Simulation summary

compound	symmetry	method	calculated band gap Eg [eV]	experiment
hexagonal molybdenum(IV) telluride	P-6m2, #187	GW (G0W0 from r2SCAN)	1.35	MoTe2 (2H, P63/mmc): band gap 1.0 eV